Simulation summary

V$_{11}$Ru (Immm) by r2SCAN => interband ε$_2$ averaged over 800–2500 nm 26